Simulation summary

Within vdW-DF2, tetragonal ZrTi3Au4In8 (I4/mmm, no. 139) is found to have an electronic density of states near the Fermi level (within about 0.4 eV) of 0.546 states/eV per atom.
Mn-site Re in tetragonal MnAu2Al (P4/mmm, no. 123) (1 in every 8 substituted) was studied in optB86b-vdW (remark: not the ground state), where its electronic density of states near the Fermi level (within about 0.4 eV) equals 0.581 states/eV per atom, its spin polarization P close to the Fermi level equals -36.77 %, its total magnetization of the cell equals 25.06 Bohr magnetons and its maximum spin magnetic moment on a single atom equals 3.674 Bohr magnetons.
orthorhombic ZrBr2Cl (Amm2, no. 38) was studied in rev-vdW-DF2, where its electronic density of states near the Fermi level (within about 0.4 eV) equals 0.653 states/eV per atom.
Within r2SCAN-L, orthorhombic MgPtPdAg (Pmmm, no. 47) is found to have an electronic density of states near the Fermi level (within about 0.4 eV) of 0.379 states/eV per atom.
Within HSE06, the neutral S vacancy (5-fold site) in cubic Sc6ZrS8 (Fm-3m, no. 225) (30-atom supercell) is found to have an electronic density of states near the Fermi level (within about 0.4 eV) of 0.383 states/eV per atom.
Within r2SCAN+SOC, a neutral La-on-Ag antisite in tetragonal LaAgIn5 (P4/mmm, no. 123) (28-atom supercell) is found to have an electronic density of states near the Fermi level (within about 0.4 eV) of 0.479 states/eV per atom.
Within r²SCAN, W-site Re in tetragonal tungsten digermanide (WGe2) (I4/mmm, no. 139) (1 in every 9 substituted) is found to have an electronic density of states near the Fermi level (within about 0.4 eV) of 0.215 states/eV per atom.
rhombohedral Si6C (R3m, no. 160) was studied in LDA, where its electronic density of states near the Fermi level (within about 0.4 eV) equals 0.089 states/eV per atom.
tetragonal ScIn (P4/mmm, no. 123) was studied in r²SCAN, where its electronic density of states near the Fermi level (within about 0.4 eV) equals 0.800 states/eV per atom.
Within v2-sregTM, hexagonal Mo2P3 (P-6m2, no. 187) is found to have an electronic density of states near the Fermi level (within about 0.4 eV) of 0.215 states/eV per atom.
Within rVV10, Pd-site Li in tetragonal TiPd2 (I4/mmm, no. 139) (1 in every 18 substituted) is found to have an electronic density of states near the Fermi level (within about 0.4 eV) of 0.647 states/eV per atom.
Within PBEsol, a neutral In-on-Au antisite in tetragonal ScAuIn5 (P4/mmm, no. 123) (28-atom supercell) is found to have an electronic density of states near the Fermi level (within about 0.4 eV) of 0.449 states/eV per atom.
Within LDA, a neutral Ag-on-Ca antisite in tetragonal Ca2AgGa3Al4 (P-4m2, no. 115) (30-atom supercell) is found to have an electronic density of states near the Fermi level (within about 0.4 eV) of 0.289 states/eV per atom.
Within r2SCAN+rVV10, Ni-site Au in tetragonal Pd2Ni2GeSi (P4mm, no. 99) (1 in every 8 substituted) is found to have an electronic density of states near the Fermi level (within about 0.4 eV) of 0.291 states/eV per atom.
Within AM05, Au-site Hg in tetragonal Pd2NiAu (P4/mmm, no. 123) (1 in every 8 substituted) is found to have an electronic density of states near the Fermi level (within about 0.4 eV) of 1.166 states/eV per atom, a total magnetization of the cell of 9.861 Bohr magnetons and a maximum spin magnetic moment on a single atom of 0.827 Bohr magnetons.
Rh-site Cu in cubic TiRh3 (Pm-3m, no. 221) (x_Cu = 8.33%) was studied in HSE06, where its electronic density of states near the Fermi level (within about 0.4 eV) equals 0.541 states/eV per atom.
tetragonal Sr2AuGa4Ge3 (P-4m2, no. 115) was studied in PBEsol, where its electronic density of states near the Fermi level (within about 0.4 eV) equals 0.312 states/eV per atom.
Within HSEsol, a neutral Cr-on-Al antisite in ZrCr2Al4 (I4/mmm) (28-atom cell) is found to have an electronic density of states near the Fermi level (within about 0.4 eV) of 0.437 states/eV per atom.
Within r²SCAN, Ti-site Cd in A15 Ti3Pt (x_Cd = 16.7%) is found to have an electronic density of states near the Fermi level (within about 0.4 eV) of 1.030 states/eV per atom.
orthorhombic CaCu2O3 (Pmmn, no. 59) was studied in PBEsol (remark: doubtful: the average over energy may be far from the value at the Fermi level itself, and can even change the other way), where its electronic density of states near the Fermi level (within about 0.4 eV) equals 0.279 states/eV per atom.
Within r²SCAN, orthorhombic Sc4AsBi3 (Cmmm, no. 65) is found to have an electronic density of states near the Fermi level (within about 0.4 eV) of 0.198 states/eV per atom.
Within r2SCAN+D3(BJ), a neutral Sn interstitial in Sn2Se3 (R-3m) (35-atom cell) is found to have an electronic density of states near the Fermi level (within about 0.4 eV) of 0.419 states/eV per atom.
Within TM, the neutral B vacancy in tetragonal BaIr2B2 (I4/mmm, no. 139) (25-atom supercell) is found to have an electronic density of states near the Fermi level (within about 0.4 eV) of 0.397 states/eV per atom.
Within r²SCAN, tetragonal NbIn (I4/mmm, no. 139) is found to have an electronic density of states near the Fermi level (within about 0.4 eV) of 0.601 states/eV per atom.
triclinic NbReS4 (P-1, no. 2) was studied in LDA, where its electronic density of states near the Fermi level (within about 0.4 eV) equals 0.377 states/eV per atom.
The neutral Mo vacancy in cubic HfTiMoNi (F-43m, no. 216) (32-atom supercell) was studied in r²SCAN, where its electronic density of states near the Fermi level (within about 0.4 eV) equals 0.670 states/eV per atom.
Within PBEsol, Fe3Pt (Pm-3n) is found to have an electronic density of states near the Fermi level (within about 0.4 eV) of 0.884 states/eV per atom, a spin polarization P close to the Fermi level of -42.87 % and a maximum spin magnetic moment on a single atom of 2.720 Bohr magnetons. Experiment gives Fe3Pt (Cu3Au type, Pm-3m) an ordered moment of 2.7 μB (for Fe, 4.2 K, atomically ordered).
Within optB88-vdW, Si7C (Cm) is found to have an electronic density of states near the Fermi level (within about 0.4 eV) of 0.080 states/eV per atom.
Within PBEsol, B-site Se in rhombohedral Sc3TlB (R-3m, no. 166) (1 in every 7 substituted) is found to have an electronic density of states near the Fermi level (within about 0.4 eV) of 0.812 states/eV per atom.
Pt substituting for Fe in Co2FeSi (Fm-3m) (12.5% Pt) was studied in HSE03, where its electronic density of states near the Fermi level (within about 0.4 eV) equals 0.127 states/eV per atom, its spin polarization P close to the Fermi level equals 84.31 %, its total magnetization of the cell equals 46 Bohr magnetons and its maximum spin magnetic moment on a single atom equals 3.331 Bohr magnetons.
Within LDA, MnAl (Pm-3m) is found to have an electronic density of states near the Fermi level (within about 0.4 eV) of 0.954 states/eV per atom, a spin polarization P close to the Fermi level of -39.54 % and a maximum spin magnetic moment on a single atom of 3.005 Bohr magnetons. When MnAl (τ, P4/mmm) is measured, the ordered moment is 1.94 μB (for Mn).
Within r2SCAN+SOC, Zr-site Sc in trigonal Hf3ZrBi2P2 (P3m1, no. 156) (1 in every 4 substituted) is found to have an electronic density of states near the Fermi level (within about 0.4 eV) of 0.360 states/eV per atom.